Simulation summary

hydrogen-passivated Si0.5Ge0.5(100)-(2×1) surface with a single H on every dimer atom, reaction Ge-H* + Si3H8 → Ge-SiH2(SiH3)* + SiH4, supercell area of 1.22 nm²; rev-vdW-DF2//r2SCAN+rVV10 (remark: r2SCAN+rVV10 missed its lab check on barriers; one random arrangement of the alloy); activation barrier (from the adsorbed state) 1.82 eV; transition-state energy (relative to the separated reactants) 1.37 eV
Si(100)-(2×1), with one Cl on each dimer atom, reaction Cl* + Hf(MeCp)2Me(OMe) → Me* + Hf(MeCp)2Cl(OMe) (Hf(MeCp)2Me(OMe) = methoxo(methyl)bis(methylcyclopentadienyl)hafnium), 1.18 nm² cell, gas at 10 Pa; transition-state theory on rev-vdW-DF2//r2SCAN+rVV10 (remark: this method missed its lab check on sticking probabilities; a lower path may exist; the saddle covers only part of the step); log10 of the net rate per site in s⁻¹, ignoring competing reactions (150 °C) -4.8; log10 of the net rate per site in s⁻¹, ignoring competing reactions (250 °C) -4.5; log10 of the net rate per site in s⁻¹, ignoring competing reactions (350 °C) -4.2; log10 of the net rate per site in s⁻¹, ignoring competing reactions (450 °C) -4.0
TiN(111), with a full layer of O in the places of the next N, and H on one O in three, carrying the product of O-H* + CoCp(CO)2 → O-Co(CO)2* + CpH, reaction Co(CO)2* + H2 → Co(CO)(H2)* + CO, supercell area of 0.93 nm²; r2SCAN+rVV10 (remark: not checked against measurements; the precursor's own reaction is doubtful); transition-state energy (relative to the separated reactants) 1.23 eV; reaction energy (from the separated reactants to the adsorbed products) 1.20 eV; reaction energy (from the separated reactants to the separated products) 1.52 eV; desorption energy of the gaseous product 0.32 eV
clean Cu(111) surface, HfCl4 adsorbed on a full inhibitor layer of isopropanol (bound by iPrOH → C3H7O* + ½ H2; 3.4 per nm²), supercell area of 1.48 nm²; rev-vdW-DF2//r2SCAN+rVV10 (remark: not checked against measurements; the adsorbed precursor has a lower state, perhaps behind a barrier); molecular adsorption energy (negative if bound) -0.36 eV
clean Ru(0001) surface, reaction [C4H9S]* + Hf(MeCp)2Me2 → Me* + [C4H9S]Hf(MeCp)2Me (Hf(MeCp)2Me2 = dimethylbis(methylcyclopentadienyl)hafnium) at a full inhibitor layer of butanethiol (bound by BuSH → C4H9S* + ½ H2; 5.7 per nm²), less one molecule per cell,, surface cell area 1.57 nm², p = 10 Pa; transition-state theory on r2SCAN+rVV10 (remark: not checked against measurements; from a constrained structure, not a true saddle; with estimated vibrations); log10 of the prefactor of the reaction from the adsorbed state in s⁻¹ (250 °C) 11.8; log10 of the rate constant of the reaction from the adsorbed state in s⁻¹ (250 °C) -29.0
OH-terminated amorphous Al2O3 (7.2 OH nm⁻²), bis(2,4-dimethylpentadienyl)ruthenium adsorbed, supercell area of 2.22 nm²; transition-state theory on r2SCAN+rVV10 (remark: not checked against measurements; one patch of a glass that a learned potential made; the slab has a lower form); Arrhenius activation energy of molecular desorption (250 °C) 1.04 eV; log10 of the prefactor of molecular desorption in s⁻¹ (250 °C) 17.8; log10 of the rate constant of molecular desorption in s⁻¹ (150 °C) 5.4; log10 of the rate constant of molecular desorption in s⁻¹ (250 °C) 7.8; log10 of the rate constant of molecular desorption in s⁻¹ (350 °C) 9.4; log10 of the rate constant of molecular desorption in s⁻¹ (450 °C) 10.5
clean Mo(110) surface, reaction MoF6 → MoF5* + F* at a full inhibitor layer of pyridine (bound by pyridine → C5H4N* + ½ H2; 4.6 per nm²), supercell area of 1.54 nm²; rev-vdW-DF2//r2SCAN+rVV10 (remark: not checked against measurements; from a constrained structure, not a true saddle; the top may be a constrained point on the way into the layer); transition-state energy (relative to the separated reactants) -0.48 eV; shift of the transition-state energy by the inhibitor (inhibited less uninhibited surface, each at its best site) 2.07 eV
clean W(110) surface, reaction Hf(MeCp)2Me(OMe) → Hf(MeCp)2(OMe)* + Me* (Hf(MeCp)2Me(OMe) = methoxo(methyl)bis(methylcyclopentadienyl)hafnium) at a full inhibitor layer of butanethiol (bound by BuSH → C4H9S* + ½ H2; 6.1 per nm²), less one molecule per cell,, supercell area of 1.48 nm²; optB88-vdW//r2SCAN+rVV10 (remark: not checked against measurements; from a constrained structure, not a true saddle; the reference layer relaxed to a lower form); transition-state energy (relative to the separated reactants) 4.87 eV; activation barrier (from the adsorbed state) 5.83 eV; shift of the transition-state energy by the inhibitor (inhibited less uninhibited surface, each at its best site) 7.28 eV
OH-terminated amorphous HfO2 (6.7 OH nm⁻²), reaction MoO2Cl2 → MoO2Cl* + Cl* at a full inhibitor layer of bis(dimethylamino)dimethylsilane (bound by SiMe2(NMe2)2 + H* → SiC4H12N* + C2H7N; 1.7 per nm²), supercell area of 1.19 nm²; optB88-vdW//r2SCAN+rVV10 (remark: not checked against measurements; in the adsorbed product the ligand only bridges to the surface; one patch of a glass that a learned potential made); reaction energy (from the separated reactants to the adsorbed products) -1.49 eV
model SiOCH: methylated a-SiO2, 2.8 Si-CH3 nm⁻², 1.4 OH nm⁻², (1,3-cyclohexadiene)(methylcyclopentadienyl)iridium adsorbed on a full inhibitor layer of (dimethylamino)trimethylsilane (bound by SiMe3(NMe2) + H* → SiC3H9* + C2H7N; 0.7 per nm²), surface cell area 1.45 nm², p = 10 Pa; transition-state theory on rev-vdW-DF2//r2SCAN+rVV10 (remark: not checked against measurements; one patch of a glass that a learned potential made; the slab may have a lower form; with estimated vibrations); log10 of the equilibrium fractional coverage by the intact molecule, ignoring reactions (250 °C) -9.3
native oxide of molybdenum, modeled as amorphous MoO3 with 4.1 OH per nm², reaction O-H* + Ru(cymene)(chd) → O-Ru(cymene)(chd·H)* (Ru(cymene)(chd) = (1,3-cyclohexadiene)(p-cymene)ruthenium), supercell area of 1.46 nm²; rev-vdW-DF2//r2SCAN+rVV10 (remark: not checked against measurements; one patch of a glass that a learned potential made); reaction energy (from the separated reactants to the adsorbed products, with the surface annealed) -1.05 eV
amorphous WO3 with 4.1 OH per nm² (a model of tungsten's native oxide), carrying the product of O-H* + Ru(EtCp)(dmpd) → O-Ru(EtCp)* + Hdmpd, reaction Ru(EtCp)* + H2 → RuH* + EtCpH, supercell area of 1.46 nm²; optB88-vdW//r2SCAN+rVV10 (remark: not checked against measurements; a lower path may exist; one patch of a glass that a learned potential made; the precursor's own reaction is doubtful); activation barrier (from the adsorbed state) 1.04 eV; transition-state energy (relative to the separated reactants) 0.69 eV